First-principles data

Formula	Space group	Case	Method	Remark	Result
baddeleyite (ZrO₂)	-	hafnium-carbon pair (HfZr–CO), charge -1, spin 1/2, on the O site with 4 Zr at a mean 2.21 Å, about C1 symmetry, nucleus: Hf with 6 O at 2.08 to 2.25 Å and 1 C at 2.23 Å, part of the defect, 2.23 Å from the atom with the most spin	r²SCAN on HSE06 geometries	this charge is never the stable one	net spin within the atom's Voronoi cell -0.004 electrons
monoclinic HfO2	P21/c	In on Hf's site next to interstitial Cu, charge -1, spin 1/2, about C1 symmetry, nucleus: Hf with 7 O at 2.07 to 2.28 Å and 1 Cu at 2.69 Å, 2.69 Å from the atom with the most spin	DD-PBE0 on HSE06 geometries	this charge is never the stable one	net spin within the atom's Voronoi cell 0.097 electrons
wurtzite AlN	P63mc	Ga on Al's site next to a vacancy of N, charge +2, spin 1/2, about Cs symmetry, nucleus: Al with 4 N at 1.87 to 1.92 Å, 6.35 Å from the atom with the most spin, mean of 2 alike	HSE06	-	net spin within the atom's Voronoi cell 0.003 electrons; local s-channel spin population (PAW-sphere projection) 0.001 electrons; integrated p spin density inside the atomic PAW sphere 0.001 electrons
Mg1 O1	Fm3̄m	vanadium atom occupying a magnesium lattice site, charge +1, spin 1, about D4h symmetry, nucleus: O with 1 V at 2.02 Å and 5 Mg at 2.13 to 2.21 Å, 2.02 Å from the atom with the most spin, mean of 4 alike	r²SCAN on HSE06 geometries	-	net spin within the atom's Voronoi cell 0.015 electrons
3C-SiC	-	copper atom occupying a silicon lattice site (CuSi), 3C polytype, charge +1, spin 1, about C3v symmetry, nucleus: Si with 4 C at 1.87 to 1.90 Å, 3.13 Å from the atom with the most spin, mean of 3 alike	r²SCAN on HSE06 geometries	-	net spin within the atom's Voronoi cell 0.005 electrons
sinoite (Si₂N₂O)	-	cobalt atom occupying a silicon lattice site (CoSi), charge -1, spin 2, about C1 symmetry, nucleus: Si with 1 O at 1.63 Å and 3 N at 1.68 to 1.74 Å, 2.96 Å from the atom with the most spin	DD-PBE0 on HSE06 geometries	-	net spin within the atom's Voronoi cell 0.013 electrons
monoclinic Ga₂O₃	-	lithium-hafnium pair (LiGa–HfGa), charge +1, spin 1, on the Ga site with 4 O at a mean 1.84 Å and the Ga site with 6 O at a mean 2.00 Å, about C1 symmetry, nucleus: Ga with 4 O at 1.82 to 1.89 Å, 3.55 Å from the atom with the most spin	HSE06	-	net spin within the atom's Voronoi cell -0.006 electrons; local s-channel spin population (PAW-sphere projection) -0.005 electrons; integrated p spin density inside the atomic PAW sphere -0.010 electrons; Nd↑ − Nd↓ in the atom's PAW sphere 0.005 electrons
cubic InP	F4̄3m	indium antisite on the phosphorus site (InP), charge 0, spin 1, about C3v symmetry, nucleus: P with 4 In at 2.56 to 2.57 Å, 4.19 Å from the atom with the most spin, mean of 6 alike	DD-PBE0 on HSE06 geometries	-	net spin within the atom's Voronoi cell 0.071 electrons